As at the Si site with added H near the interface of a HfO$_2$/SiO$_2$ bilayer on Si$_{0.75}$Ge$_{0.25}$(001) strained to match Si, 3.1 Å inside Si$_{0.75}$Ge$_{0.25}$ from interface 1, the top Si$_{0.75}$Ge$_{0.25}$ (001) surface capped by SiO$_2$ by HSE06 (remark: one site in one model; shallow levels aren't counted; the passivant doesn't stay bonded at the defect) → equilibrium defect charge state across the full band gap of Si$_{0.75}$Ge$_{0.25}$ 0.00 e
a Si dangling bond (backed by two Si and one O) with P in place of the Si near the interface of SiO2 on Si0.75Ge0.25(001) strained to Si, 0.8 Å into the Si0.75Ge0.25 from interface 2 by r²SCAN (remark: one site in one model; shallow levels aren't counted) → equilibrium defect charge state across the full band gap of Si$_{0.75}$Ge$_{0.25}$ 0.00 e